Simulation summary

compound  space group  case  theory  remark  result
metathesis reaction ReF$_6$ + Al(CH$_3$)$_3$ → Re(CH$_3$)F$_5$ + Al(CH$_3$)$_2$F in the gas phase  -  -  CCSD(T)//ωB97X-D3(BJ)  not checked against measurements; strong spin-orbit coupling is left out  298 K reaction enthalpy -123.6 kJ/mol
4H-silicon carbide  -  aluminum dopant on a carbon site, most favourable atomic arrangement for each defect charge  DD-r2SCAN  the same atoms are lower as another defect; not checked against measurements  lowest principal elastic dipole moment at charge 0 (positive sign: defect expands the lattice) 19.8 eV; median of the three elastic dipole tensor eigenvalues for the defect with charge 0 (positive when the crystal tends to expand) 29.5 eV; maximum eigenvalue of the elastic dipole tensor P$_{ij}$ for q = 0 (positive = expansive) 32.1 eV
TiAlN$_2$  I4$_1$/amd, no. 141  O bound to the Al vacancy, O next to 2 Al and 3 Ti and 1 N, host N displaced off the lattice sites, including the vacancy's formation, O taken from O2 gas, removed Al referred to the pure element  r²SCAN  not checked against measurements; a site further from the vacancy may bind it more  solution energy E$_{sol}$ excluding zero-point energy 1.65 eV; ZPE-corrected solution energy 1.69 eV
low quartz (silica)  -  complex formed by an oxygen-site vacancy and a tin dopant on a silicon site, spin magnetic moments of 1 and 0 μB in charge states +1 and 0, respectively  DD-r2SCAN + one-dimensional multiphonon theory with HSE06 coupling  one charge is never the lowest (negative U); one vibration describes it poorly; near or past the s-wave limit, so it only shows fast capture; such values missed their lab check badly, and real capture can be far faster  hole capture cross section by direct multiphonon emission at 300 K for the defect in charge state 0 5.3e-17 cm²
aluminum nitride  -  nitrogen interstitial, charge +2, spin 1/2, about C1 symmetry, nucleus: N with 4 Al at 1.82 to 1.91 Å, 3.64 Å from the atom with the most spin  r2SCAN on HSE06 geometries  -  C$_Q$(¹⁴N) -0.45 MHz; local spin population from Voronoi analysis 0.030 electrons
gas-phase reaction AlH2(OMe) → AlH2 + OMe  -  -  PBE0-D3(BJ)  not checked against measurements  BDE at 298 K 452.3 kJ/mol; entropy change of the reaction at 298 K and 1 bar 152 J/(mol K)
amorphous InGaZnO$_4$  -  O atom (bonded to 1 In and 2 Ga; to 1 In, 2 Ga and 1 Zn without the defect; 2.85 Å from the defect) at an O vacancy holding one H (charge -1; as H on metal; the missing O was bonded to 1 In, 1 Ga and 2 Zn; nearest metals Ga at 2.0 Å, In at 2.1 Å, Zn at 2.3 Å, Zn at 2.4 Å and In at 3.6 Å)  r²SCAN  not checked against measurements; a learned potential made the glass; it may ionize in a larger cell; metals trap two of the electrons, and in HSE06 such forms are almost never as stable as charge +1; without the cell's charged background, about 0.2 eV higher per unit of positive charge; with the core hole its sign may differ  initial-state contribution to the O 1s binding energy shift from the average over O atoms in the defect-free film 0.15 eV; initial-state ΔBE(O 1s) vs. the same atom without the defect -0.25 eV
CH$_3$C adlayer on the Al/Ni-terminated NiAl(110) surface  -  slab cell with a surface area of 0.94 nm²  rev-vdW-DF2  -  electron work function at a surface coverage of 1.1 nm⁻² 4.64 eV; average Bader charge per adsorbate at a coverage of 1.1 nm⁻² -1.30 e; electron work function at a surface coverage of 2.1 nm⁻² 4.46 eV; average Bader charge per adsorbate at a coverage of 2.1 nm⁻² -1.33 e; electron work function at a surface coverage of 3.2 nm⁻² 4.28 eV; average Bader charge per adsorbate at a coverage of 3.2 nm⁻² -1.19 e
β-Si$_3$N$_4$(0001) with NH$_2$ and NH coverages of 6.0 and 6.0 nm⁻²  -  etch step (*N)2SiF2 + HCOOH(g) → (*N)SiF2(OCHO) + *NH (HCOOH breaking the Si-N back bond; once the site has reacted with 1 HF; the site also has a dative bond to *NH2), A$_{cell}$ = 1.50 nm²  HSE06-D3(BJ)//r2SCAN+rVV10 with a ωB97M-V cluster correction  not checked against measurements  binding energy of the reactant to the surface (negative if bound) -0.79 eV
amorphous Ta$_2$O$_5$ surface with an OH density of 4.7 nm⁻²  -  reaction O-H* + HfCl4 → O-HfCl3* + HCl at a full inhibitor layer of trimethoxy(propyl)silane (bound by Si(nPr)(OMe)3 + H* → SiC5H13O2* + CH4O; 1.6 per nm²), less one molecule per cell,, 10 Pa gas pressure, 1.27 nm² cell  transition-state theory on ωB97M-V//r2SCAN+rVV10  not checked against measurements; one patch of a glass that a learned potential made; the slab has a lower form; with estimated vibrations  log10 of net reaction events per site per second at 150 °C, disregarding competing reactions 4.1; log10 of net reaction events per site per second at 250 °C, disregarding competing reactions 4.1; log10 of net reaction events per site per second at 350 °C, disregarding competing reactions 4.1
an isolated pair of neutral H and Kr atoms  -  lowest electronic state found, the interaction energy over the bare nuclei's repulsion  scalar-relativistic r2SCAN  not checked against measurements  φ(r = 0.05 Å) 0.672; φ(r = 0.07 Å) 0.590; φ(r = 0.1 Å) 0.495; φ(r = 0.125 Å) 0.432; φ(r = 0.15 Å) 0.377; φ(r = 0.2 Å) 0.289
bare Ru(0001)  -  reaction Hf(NMe2)4 → C8H23HfN4* + H* (by C-H scission; Hf(NMe2)4 = tetrakis(dimethylamido)hafnium) at a full inhibitor layer of butanoic acid (bound by nPrCOOH → C4H7O2* + ½ H2; 6.3 per nm²), 1.57 nm² cell, gas at 10 Pa  transition-state theory on r2SCAN+rVV10  not checked against measurements; from a constrained structure, not a true saddle; the inhibitors move aside, over an unknown barrier; with estimated vibrations  activation energy of the reaction from the adsorbed state, from the local Arrhenius slope at 250 °C 7.05 eV; log10(A / s⁻¹) for the reaction from the adsorbed state at 250 °C 8.6; log10 of the first-order rate constant for reaction of the adsorbed species, in s⁻¹, at 250 °C -59.3; log10 of the reactive uptake coefficient at 250 °C -74.0
indium gallium oxide (amorphous, 1 In per 1 Ga)  -  In atom (bonded to 6 O at 2.02 to 2.61 Å), melt-quench model no. 3, without defects  HSE06 on r2SCAN geometries  such values missed their lab check, which had only other elements; a learned potential made the glass  ¹¹⁵In quadrupolar coupling constant C_Q -339 MHz
InHI⁺ formation from gas-phase InH$_2$I (e⁻ + InH$_2$I → InHI⁺ + H + 2e⁻)  -  -  PBE0-D3(BJ)//ωB97X-D3(BJ)  not checked against measurements  0 K thermochemical threshold energy 9.82 eV
(10$\bar{1}$0)-cut slab of B4 (wurtzite, P63mc) GaN with 6 cationic layers and vacuum on both sides  -  2×1 supercell, 1 NH$_3$ adsorbed on each surface per 33 Å² cell  r2SCAN on r2SCAN+rVV10 geometries  not checked against measurements; sensitive to the arrangement of H  absolute electrostatic potential energy difference between the vacuum regions on either side of the slab 0.00 eV
gaseous Lu(OH)2  -  name: dihydroxolutetium  ωB97M-V//ωB97X-D3(BJ)  -  Lu 6s character of the excess-electron orbital in the relaxed anion 71 %; Lu 5d character of the excess-electron orbital in the relaxed anion 6 %; weight of the relaxed anion's excess-electron orbital outside the span of the occupied free-atom shells 19 %; rms radius of the anion orbital holding the extra electron after geometry relaxation 2.6 angstrom
wurtzite GaN with Y on 8.33% of the cation sites  -  (0001) film at 0% biaxial strain, one quasi-random Ga44Y4N48 cell, uniform polarization reversal through the layered hexagonal structure  r2SCAN+rVV10  -  volume per cation site (TS) 23.13 Å3; axial ratio c/a of the saddle-point configuration 1.583; computed bandgap energy (at the transition state) 2.3 eV
Ni interstitial in a-Al$_2$O$_3$  -  q = +1, midgap Fermi level, mean over the most stable site in each supercell  HSE06 on r2SCAN geometries  not checked against measurements; a learned potential made the glass; the glass settled further in some cells  solution energy referenced to the isolated Ni atom -2.83 eV
transition state in the aqueous oxidation of the Si-Si bond of SiH(SiH3)2-SiH3 (a cluster model of silicon) by peracetic acid  -  3 further explicit waters, etchant at 1 mol/L, one-step oxidation; at this point: 2 Si-O bonds form, Si-Si breaks, O-O breaks and 2 H transfers  ωB97M-V/SMD//B3LYP-D4  -  Si-Si WBO (bond to leaving group) 0.75; IAO net charge q(Si) of the central atom -0.03 e; intrinsic atomic orbital (IAO) charge of the departing silicon 0.64 e; Si-O WBO (bond being formed) 0.14
bixbyite In$_2$O$_3$(111) ALD starting surface with 3.4 bridging hydroxyls (OH) per nm²  -  reaction O-H* + Hf(NEtMe)4 → O-Hf(NEtMe)3* + HNEtMe (first ligand exchange), in-plane supercell area 1.78 nm²  rev-vdW-DF2//r2SCAN+rVV10  not checked against measurements  binding energy before reaction (negative if bound) -1.52 eV; energy of the separated products relative to the separated reactants -0.68 eV; overall reaction energy at the best site found, separated reactants to separated products -1.93 eV; energy of the adsorbed products relative to the separated reactants, before desorption -1.71 eV; desorption energy of the gaseous product 1.03 eV
substitutional Bi on the W site in freestanding 2H-WS$_2$ monolayer  -  -  dielectric-dependent range-separated hybrid r2SCAN  -  largest stable q (signed) 1 e; lower limit of the stable charge-state range -2 e
gallium zinc oxide (amorphous, 1 Ga per 1 Zn)  -  O atom (bonded to 1 Ga and 2 Zn; 3.58 Å from the defect) at an O vacancy (charge +2; the missing O was bonded to 2 Ga and 1 Zn; nearest metals Ga at 1.9 Å, Ga at 2.0 Å, Zn at 2.2 Å, Zn at 3.1 Å and Ga at 3.2 Å)  HSE06 on r2SCAN geometries  such values missed their lab check; a learned potential made the glass  ¹⁷O quadrupole coupling constant (C_Q) 4.49 MHz
amorphous mixed oxide of indium, gallium and zinc in the atomic proportions 2:1:1  -  O atom (bonded to 1 In, 1 Ga and 1 Zn; 3.75 Å from the defect) at an O vacancy (charge +2; the missing O was bonded to 2 In and 2 Zn; nearest metals Zn at 1.8 Å, Zn at 2.1 Å, In at 2.3 Å, In at 2.7 Å and Ga at 3.3 Å)  r²SCAN  not checked against measurements; a learned potential made the glass; includes a lasting rearrangement of the glass; without the cell's charged background, about 0.2 eV higher per unit of positive charge; with the core hole its sign may differ  initial-state contribution to the O 1s binding energy shift from the average over O atoms in the defect-free film 0.07 eV; initial-state ΔBE(O 1s) vs. the same atom without the defect 0.20 eV
NiCl$_2$(10$\bar{1}$4) slab  -  reaction Ni(PF3)* + 2 Cl* → Ni vacancy + NiCl2(PF3)(g) at a top Ni atom (originally bonded to 5 Cl), 1.44 nm² slab cell  HSE06-D3(BJ)//r2SCAN+rVV10  not checked against measurements; another spin state is close in energy  ΔE$_{des}$ of the etch product 3.38 eV
polar Pca2₁ phase of Hf$_{0.5}$Zr$_{0.5}$O$_2$ with 12.5 cat.% Sc and compensating vacancies on 3.12% of O sites  -  (001)-oriented film, ε = +2% (biaxial), one Hf$_{14}$Zr$_{14}$Sc$_4$O$_{62}$ special quasirandom structure, monodomain, x1 along the long cell axis, x3 along P referenced to fluorite  LDA  not checked against measurements  C44 69 GPa; C55 52 GPa; C66 83 GPa
gas-phase dissociative electron attachment e⁻ + In(allyl)3 → In(allyl)2⁻ + allyl  -  -  r2SCAN-D4//ωB97X-D3(BJ)  not checked against measurements  0 K thermochemical threshold energy -0.30 eV
one aluminum atom on an unsupported 1H-MoTe$_2$ monolayer with a pair of tellurium vacancies stacked directly above one another in the two faces  -  -  HSE06+rVV10 on r2SCAN+rVV10 geometries  not checked against measurements; may not be converged; leaving the opening costs more  cross-layer diffusion barrier from the global-minimum site 1.24 eV
TS1 structure for attack of HF on GaCl$_2$(H$_2$O)-NH$_2$ (a molecular model of GaN) leading to Ga–N cleavage in water  -  3 further explicit waters, etchant at 1 mol/L, a path on which the metal first binds the new group; at this point: Ga-F forms and H transfer  ωB97M-V/SMD//B3LYP-D4  -  Wiberg bond order between the central Ga and the leaving N 0.47; IAO net charge q(Ga) of the central atom 1.05 e; intrinsic atomic orbital (IAO) charge of the departing nitrogen -0.78 e; Ga-F WBO (bond being formed) 0.23
bond scission in SiCl$_3$OH* yielding SiCl$_2$OH* + Cl* on hexagonal MoSi$_2$(10$\bar{1}$1) terminated by Si atoms  -  -  r2SCAN+rVV10//rev-vdW-DF2  the same calculation in rev-vdW-DF2 missed its lab check  E$_{TS}$ − E$_{IS}$, with the adsorbed reactant as initial state 1.03 eV; TS energy vs. gas-phase reactant 0.46 eV
one Y atom on free-standing monolayer 1H-WS2 with one W vacancy  -  -  rev-vdW-DF2 on r2SCAN+rVV10 geometries  not checked against measurements; leaving the opening costs more  cross-layer diffusion barrier from the global-minimum site 3.59 eV
an O dangling bond (backed by three Hf) near the interface of amorphous HfO2 on monolayer WS2  -  1.9 Å into the amorphous HfO2 from interface 1  TASK  one site in one model; one charge is only metastable; the glass itself may hold the carrier; the same calculation in HSE06 missed its lab check  trap energy above the valence band of 1L WS$_2$, 0/-1 transition -0.99 eV
suspended 6-cation-layer-thick membrane cut parallel to the (101) plane of polar orthorhombic HfO$_2$ (Pmn2_1)  -  indexed using lattice constants 3.4 × 5.1 × 3.8 Å, F⁻ addition at the (+) surface and O-to-F exchange at the (−) surface, 1 of each per lateral cell of 26 Å²  r2SCAN+rVV10  not checked against measurements  energy of the uncleaved crystal above the bulk monoclinic phase (space group P21/c) 109.9 meV per cation